[PET-OMat-S (machine-learned potential)] GeSi5N8 in Pm, +0.5% biaxial strain in the (010) plane: volume = 11.0 Å³/atom
[DFT-PBEsol] Li₂TaVSe₆ in R3 (remark: doubtful: the gap is so narrow that the bands may be inverted): hole conductivity effective mass (directional harmonic mean) = 0.327 mₑ
[PET-OMat-S (machine-learned potential)] InGaS₃ in C2/m, biaxially strained by -1% in the (100) plane: energy difference ΔE with respect to the unstrained lattice = 0.799 meV per atom, average in-plane stress (σxx + σyy)/2 (tensile > 0) = -0.461 GPa
[DFT-PBEsol] Y₂ZrO₅ in Pnma: theoretical energy band gap = 3.92 eV
[DFT-PBEsol] Ta₂NbAl₆ in C222: near-Fermi-level density of states (DOS, window half-width ≈ 0.2 eV) = 0.721 states/eV per atom
[DFT-PBEsol] CdMnSeTe in Cm, +0.75% uniaxial strain along [100]: a-axis lattice constant = 7.453 angstrom, cell length b = 4.334 angstrom, c lattice constant = 7.529 angstrom, mass density = 5.414 g/cc, average distance from each atom to its closest neighbor = 2.557 angstrom, shortest Cd–neighbor distance in the first coordination shell = 2.646 angstrom
[PBEsol0] ordered MgSe₀.₇₅S₀.₂₅ in P4̄3m: theoretical energy band gap = 4.29 eV
[DFT-PBEsol] Ge₃Sb₄ in P31c: a-axis lattice constant = 11.15 angstrom, c lattice constant = 7.881 angstrom, mass density = 5.519 g/cc, average distance from each atom to its closest neighbor = 2.692 angstrom